Computed values

Crystal & Space group & System & Functional & Remark & Result \\
\hline
the reaction W(OH)Cl4* → WOCl4* + H* on W(110) & - & - & rev-vdW-DF2 & this method puts whole depositions too far uphill & reaction energy (each species adsorbed separately) -0.72 eV \\
bare Rh(111) surface & - & B atom (in B2H5; bonded to 3 H and B, and to 2 Rh of the surface; one of 2 alike) of reacted B2H6 (split into B2H5 (on Rh) and H (on Rh)), coverage = 1.01/nm2 & PBEsol ΔSCF on r²SCAN+rVV10 geometries & not checked against measurements; other products may be lower & core-level B 1s binding-energy shift (relative to B bonded to 4 H and B in gaseous B2H6, after adding the adsorbate-free surface's work function) -2.53 eV \\
amorphous In-Zn-O with In:Zn = 1:5 & - & Zn atom (bonded to 4 O at 1.91 to 2.03 Å), quenched, defect-free, sample ID 2 & r²SCAN with semicore states & such values missed their lab check; a learned potential made the glass; the sign means little, as η is near 1 & quadrupole coupling C_Q of ⁶⁷Zn 18.2 MHz \\
one added water molecule (whole or as two hydroxyls) in amorphous Ga-Zn oxide (Ga:Zn = 1:2) & - & at a site beside a void where it rests at charge 0 as two hydroxyls, with O bonded to Ga at 1.92 Å, Zn at 2.13 Å, Zn at 2.16 Å, and O bonded to Ga at 1.86 Å, Zn at 2.16 Å, Fermi level at the conduction band minimum, against water vapour & DD-PBE0 & a learned potential made the glass; not checked against measurements, and a related check on crystals missed; without dispersion; one site in one model & formation energy (charge 0) -0.80 eV \\
adlayer of HfCp on Si-terminated HfSi(210) (axes b < c < a) & - & 1.07 nm² of surface per periodic cell & rev-vdW-DF2 & - & work function (4.7 per nm²) 3.00 eV; mean Bader charge per adsorbate (4.7 per nm²) 0.23 e \\
isolated slab with 6 metal-atom layers built from bulk P21/c HfO$_{2}$ in the (001) orientation & - & 2×1 cell, bare, doped with 1 Si for Hf per 53 Å² cell, dopants in the second cation layer & LDA on r²SCAN+rVV10 geometries & the same calculation in r2SCAN+rVV10 missed its lab check & segregation energy from the film's middle (negative if favorable) -0.449 eV per Si \\
Sn(NMe2)4 adsorbed on bare Pt(111) & - & undissociated, 0.94 molecules/nm² & r²SCAN+rVV10 & partly dissociated, with a bond stretched by over 18% & deformation energy of the surface 0.23 eV; deformation energy of the adsorbate 2.80 eV; interaction energy of the deformed adsorbate and surface -7.54 eV; nonlocal dispersion term of the adsorption energy -1.44 eV \\
gaseous TaCl4(OH) & - & name: tetrachloro(hydroxo)tantalum & ωB97X-D3(BJ) & - & Hirshfeld charge on the Ta atom 0.68 e; least positive Hirshfeld charge on one Cl atom -0.20 e; most positive Hirshfeld charge on one Cl atom -0.12 e; Hirshfeld charge on the hydroxo ligand -0.09 e \\
AlN & P63mc & ordered alloy with Sc on 1 of 2 Al sites, wurtzite structure, neutral AlScN2 cell of symmetry P3m1, Sc fills whole (0001) planes, in shear on (10-10) along [-12-10], other stresses relaxed & r2SCAN & - & distance between the Al-N neighbours that the load stretches most (at 16.5% shear strain) 2.049 Å; distance between the Al-N neighbours that the load stretches most (at 17.5% shear strain) 2.052 Å; distance between the Al-N neighbours that the load stretches most (at 19.2% shear strain) 2.057 Å; distance between the Al-N neighbours that the load stretches most (at 21% shear strain) 2.062 Å \\
Si(110) at 1 ML H coverage (one H on every top-layer Si) & - & (dimethylamino)trimethylsilane adsorbed, cell footprint 1.25 nm² & r²SCAN+rVV10 & - & shortest distance from the molecule's H to the surface's H 2.29 Å \\
amorphous In-Ga-Zn-O (In:Ga:Zn = 5:1:3) & - & In atom (bonded to 6 O at 2.12 to 2.21 Å), quenched, defect-free, sample ID 1 & r2SCAN & such values missed their lab check, which had only other elements; a learned potential made the glass & quadrupole coupling C_Q of ¹¹⁵In -168 MHz; field-gradient asymmetry η 0.49 \\
Hf$_{0.5}$Zr$_{0.5}$O$_{2}$ (Pca2₁) doped with Ce at 6.25% of the cation sublattice & - & cell and ions relaxed to zero stress, single Hf$_{15}$Zr$_{15}$Ce$_{2}$O$_{64}$ SQS cell, single-domain state, 1 along the long axis, 3 along P measured from the fluorite phase & PBEsol & not checked against measurements & piezoelectric constant d33 -2.6 pm/V; piezoelectric constant d31 -2.2 pm/V; piezoelectric constant d32 -2.4 pm/V; piezoelectric constant d15 -2.4 pm/V; piezoelectric constant d24 8.7 pm/V; piezoelectric constant d33,f of a clamped film (along c) -4.15 pm/V \\
substitutional F atom in the top layer of Ir(100) & - & structural relaxation displaces fluorine from the site & BEEF-vdW on rescaled rev-vdW-DF2 geometries & the same calculation in rev-vdW-DF2 missed its lab check on pure metals; the real surface reconstructs, unlike this one & substitution energy (F taken from gaseous HF minus ½ H2, Ir returned to solid Ir) 0.59 eV; segregation energy (from the like site 3.8 Å deep, negative if this site is favored) -3.75 eV \\
amorphous In-Ga-Zn-O (In:Ga:Zn = 5:1:6) & - & O atom (bonded to 3 In and 1 Zn; to 3 In without the defect; 3.36 Å from the defect) at an O vacancy holding one H (charge -1; as H on metal; the missing O was bonded to 4 In; nearest metals In at 1.7 Å, In at 2.2 Å, In at 2.3 Å, In at 2.6 Å and In at 3.7 Å) & LAK on r²SCAN geometries & such values missed their lab check; a learned potential made the glass; it may ionize in a larger cell; metals trap two of the electrons, and in HSE06 such forms are almost never as stable as charge +1 & quadrupole coupling C_Q of ¹⁷O -2.69 MHz \\
ZnGaInO$_{4}$ & P2/m, monoclinic & point defect O$_\text{i}$, ordered rows of gallium and zinc, defect charge -2 & r2SCAN & - & Bader charge of O (one atom 5.0 Å from the defect's centre) -1.30 e \\
initially bare NiSi(010), in the setting Pnma, whose b is the shortest axis, after adsorbing 14.2 F per nm² & - & 1.13 nm² cell & r²SCAN+rVV10 & a rebuilt layer, which a real surface needn't reach; the starting surface has a lower form & mean Bader charge before the modification (lifted surface Si bonded to 3 F of the added atoms) 0.30 e; mean Bader charge after the modification (lifted surface Si bonded to 3 F of the added atoms) 2.65 e; mean length of the intact back bonds to Ni before the modification (lifted surface Si bonded to 3 F of the added atoms) 2.616 Å; mean length of the intact back bonds to Ni after the modification (lifted surface Si bonded to 3 F of the added atoms) 2.218 Å \\
Zr(NEtMe)4 adsorbed on hydroxylated anatase TiO2(001), with 4.7 terminal OH per nm² & - & coverage 0.39 per nm², intact & r²SCAN+rVV10 & the gap nearly closes, so it's sensitive to the cell and method; the real surface's reconstruction is left out; at best metastable, as a reacted form is lower in r2SCAN+rVV10 & net Bader charge on the adsorbate 0.29 e; vacuum level shift on adsorption -0.36 eV \\
gas-phase reaction HfI4 + Si(OOH)(OSiH3)3 → Hf(OOSi(OSiH3)3)I3 + HI & - & second reactant: a molecular model of a hydroperoxide; surface modeled: silica & r²SCAN-D4//ωB97X-D3(BJ) & not checked against measurements; the new group bends back onto the metal, which a surface may not allow & reaction enthalpy at 298 K -40.6 kJ/mol \\
CH$_{3}$-precovered (6.8 nm⁻²), Al-terminated θ-CuAl$_{2}$(001) with adsorbed AlH(CH$_{3}$) & - & 1.46 nm² of surface per periodic cell & RPBE//rev-vdW-DF2 & the same calculation in rev-vdW-DF2 missed its lab check on clean surfaces; the surface itself rearranges; the layer rearranges into a higher form than its reference, and a lower one may exist & formation energy (against Al(s) and CH4(g)) 1.30 eV; change in adsorption energy from the clean surface (positive if weaker) 1.07 eV \\
(Mg, Ge)-codoped w-AlN with Mg on 16.7% and Ge on 16.7% of cation sites & - & stress-free, Al$_{32}$Mg$_{8}$Ge$_{8}$N$_{48}$ SQS supercell, one configuration, monodomain & HSE06 & not checked against measurements & piezoelectric constant e33 1.34 C/m²; piezoelectric constant e31 -0.56 C/m²; piezoelectric constant e15 -0.33 C/m²; piezoelectric constant e31,f of a clamped film -0.95 C/m² \\
a free-standing (011) film of 8 cation layers cut from polar orthorhombic (Pca21) ZrO2 & - & polar axis c, with 2 × (O replaced by 2 F) on each face per 38 Å² cell & one-shot HSE06 on r²SCAN+rVV10 orbitals and geometries & not checked against measurements & energy of the crystal that it was cut from relative to the bulk monoclinic (P21/c) phase 62.4 meV per cation \\
gaseous GaCl3(PMe3)⁺ & - & doublet, cation of: trichloro(trimethylphosphine)gallium & ωB97X-D3(BJ) & - & Ga-Cl distance (center to ligand) 2.115 Å; Ga-P distance 2.800 Å; Cl-Ga-Cl angle 120 degrees; Cl-Ga-P angle 88 degrees \\
the gas-phase ion-pair formation e⁻ + AsCl → As⁺ + Cl⁻ + e⁻ & - & - & r²SCAN-D4//ωB97X-D3(BJ) & not checked against measurements; an atom's spin-orbit lowering may be too small & thermochemical threshold energy at 0 K 9.69 eV \\
amorphous In-Ga-Zn-O (In:Ga:Zn = 3:1:1) & - & Ga atom (bonded to 4 O; 3.59 Å from the defect) at an O vacancy holding one H (charge -1; as H on metal; the missing O was bonded to 2 In and 2 Zn; nearest metals Zn at 2.0 Å, In at 2.3 Å, In at 2.4 Å, Ga at 2.5 Å and Zn at 2.6 Å) & HSE06 on r²SCAN geometries & such values missed their lab check; a learned potential made the glass; it may ionize in a larger cell; metals trap two of the electrons, and in HSE06 such forms are almost never as stable as charge +1 & quadrupole coupling C_Q of ⁷¹Ga -13.6 MHz \\
w-CoO(0001) with a bridging OH density of 5.7 × 10¹⁴ cm⁻² (Co native oxide model) & - & reaction HfCl4 → HfCl3* + Cl* at a full inhibitor layer of butanethiol (bound by BuSH + OH* → C4H9S* + H2O; 5.7 per nm²), in-plane cell area 1.40 nm², pressure of the gas 10 Pa & transition-state theory on rev-vdW-DF2//r²SCAN+rVV10 & not checked against measurements; a structure isn't fully relaxed; from a constrained structure, not a true saddle; the final products' energy is unknown; this method nearly closes the oxide's gap; with estimated vibrations & log10 of the net rate per site in s⁻¹, ignoring competing reactions (150 °C) -37.3; log10 of the net rate per site in s⁻¹, ignoring competing reactions (250 °C) -30.3; log10 of the net rate per site in s⁻¹, ignoring competing reactions (350 °C) -25.6 \\
CFCOH(ads) → CFCO(ads) + H(ads) on the Ru(0001) surface & - & - & rev-vdW-DF2 & - & O-H distance in the transition state (breaking bond) 1.36 Å; magnitude of the transition state's imaginary frequency (rigid slab) 1468 cm-1; net Bader charge on the adsorbate in the transition state -0.81 e; zero-point correction to the forward barrier -0.24 eV \\
Ga-doped puckered SnS monolayer, Ga on the Sn sublattice, free-standing & - & - & dielectric-dependent range-separated hybrid r²SCAN & such values missed their lab check & transition level above valence band (+1/-1) 1.67 eV; transition level below conduction band (+1/-1) 1.41 eV; transition level relative to the vacuum level (+1/-1) -4.00 eV \\
amorphous In-Ga-Zn-O (In:Ga:Zn = 1:3:6) & - & H atom (neighbours Zn at 1.66 Å (which has 3 O), Zn at 1.73 Å (3 O); nearest O at 2.52 and 2.53 Å) at interstitial H (charge 0; as H on metal; nearest metals Zn at 1.7 Å, Zn at 1.7 Å, Zn at 2.8 Å, Zn at 3.0 Å and Zn at 3.1 Å) & r2SCAN & a learned potential made the glass; the structure isn't a minimum in HSE06; this form is never the stable one in HSE06 & net s spin on the atom (in its PAW sphere) 0.111 electrons \\
gas-phase ion-pair formation e⁻ + ReO(NMe2) → Re(NMe2)⁺ + O⁻ + e⁻ & - & - & PBE0-D3(BJ)//ωB97X-D3(BJ) & not checked against measurements; a ground state's spin is unsure & thermochemical threshold energy at 0 K 12.05 eV \\
C & Fd-3m, cubic & point defect Au$_\text{i}$, using elemental reference phases for the atomic chemical potentials & rev-vdW-DF2 with HSE06 band edges & a lower state may be missing; not converged with the cell's size; the guest may have taken a host atom's site; not checked against measurements & formation energy with Fermi level in mid gap 23.32 eV; most stable charge with Fermi level in mid gap 1 e \\
non-crystalline SiO$_{2}$ with 4.1 surface OH groups per square nanometer & - & reaction O-H* + HfCp2Cl2 → O-Hf(C5H5)2Cl* + HCl (HfCp2Cl2 = dichlorobis(cyclopentadienyl)hafnium) at a full inhibitor layer of acetic acid (bound by AcOH + OH* → C2H3O2* + H2O; 3.4 per nm²), cell footprint 1.45 nm² & ωB97M-V//r²SCAN+rVV10 & not checked against measurements; a spectator ligand has slipped on or left its metal; one patch of a glass that a learned potential made; the slab has a lower form & reaction energy (from the separated reactants to the adsorbed products) 0.88 eV; reaction energy (from the separated reactants to the separated products) 1.24 eV \\
H_i near the a-Al$_{2}$O$_{3}$/a-InGaZn$_{4}$O$_{7}$ interface & - & 3.9 Å from interface 1 in a-Al$_{2}$O$_{3}$, bonded to 1 O for q = +1 and to 2 Al for q = -1 & HSE06 & one site in one model; this method missed its lab check & effective correlation energy U (charge 0) -3.77 eV \\